## OH-terminated amorphous SiO$_2$ (4.1 OH nm⁻²), methoxo(methyl)bis(methylcyclopentadienyl)hafnium adsorbed, 1.45 nm² cell
transition-state theory on r²SCAN+rVV10 results
remark: not checked against measurements; one patch of a glass that a learned potential made; the reference surface relaxed to a lower form; the slab has a lower form
Arrhenius parameter E$_a$ of molecular desorption at 250 °C: 1.45 eV
base-10 logarithm of the Arrhenius A factor for non-dissociative desorption in s⁻¹ at 250 °C: 20.0
log10 of the first-order rate constant for molecular desorption in s⁻¹ at 150 °C: 2.6
log10 of the first-order rate constant for molecular desorption in s⁻¹ at 250 °C: 6.0
log10 of the first-order rate constant for molecular desorption in s⁻¹ at 350 °C: 8.2
log10 of the first-order rate constant for molecular desorption in s⁻¹ at 450 °C: 9.8

## InGaZnO$_4$ in a low-density amorphous state at 4.75 g/cm³, In atom (bonded to 5 O at 2.09 to 2.21 Å), defect-free, quenched sample 3
r²SCAN results
remark: such values missed their lab check, which had only other elements; a learned potential made the glass
¹¹⁵In nuclear quadrupole coupling constant (C_Q): 172 MHz
asymmetry parameter η of the electric field gradient tensor: 0.52

## the reaction Ru(C2H5)Cp(CO)2(g) + 2 HCHO(g) → Ru(s) + 7/2 C2H2(g) + 4 CO(g) + 7/2 H2(g)
ωB97M-V with measured sublimation enthalpies results
remark: this method missed its lab check
enthalpy of reaction at 298 K: 8.19 eV